Simulation summary

Mn substituting for Ni at the coincidence interface of NiAl(110) with bcc Ta(110), most stable site, one solute atom per 0.70 nm², matched at 2:3 surface cells, rotated by 0°, Ta strained by 0.1% and 0.1% | DFT-r2SCAN (remark: an idealized interface, with no sites tried inside the Ta) | nearest Al neighbor distance of the Mn solute 2.54 Å | nearest Ta neighbor distance of the Mn solute 2.65 Å | nearest Ni neighbor distance of the Mn solute 2.85 Å | q_Bader of the Mn solute -0.76 e | Hirshfeld spin moment of the Mn solute 2.91 Bohr magnetons | Voronoi volume V_V of solute Mn 14.0 Å^3